Computed values

According to r2SCAN with semicore states, a Zn atom (bonded to 4 O at 1.92 to 1.98 Å) in low-density amorphous InGaZnO4 (5.53 g/cm³) (melt-quench model no. 4, without defects) (remark: such values missed their lab check; a learned potential made the glass) has a C_Q(⁶⁷Zn) of 16.4 MHz.